compound & space group & case & method & result \\
\hline
AuSbSn3 (001) & P2_1/c, monoclinic & 5.9 Å film & HSE06 & calculated band gap 0.0 eV \\
Y2Pt8P & Cm & - & r²SCAN+SOC & density of states within about 0.4 eV of the Fermi level 0.439 states/eV per atom \\
CuHf2N4Y & Cmcm, orthorhombic & - & HSE06 & calculated band gap 1.2 eV \\
potassium silver carbonate & Ibca, orthorhombic & - & PBEsol & calculated widest gap near the Fermi level 2.362 eV; calculated gap between filled and empty levels 2.362 eV \\
tetragonal AgCs2F4 (100) & - & 11.1 Å film & r²SCAN & mean distance to the nearest neighbour 2.393 Å; distance between the film's outermost nuclei 8.893 Å; shortest distance between two atoms 2.032 Å \\
Cd2HgS2Te & I-4m2, tetragonal & - & sX-LDA & calculated smallest direct gap 0.628 eV \\
CsKNa2Te2 & P-3m1, trigonal & - & PBEsol & static dielectric constant 9 \\
BiHfZr (001) & Pnma, orthorhombic & 14.2 Å film & PBEsol & calculated band gap 0.0 eV \\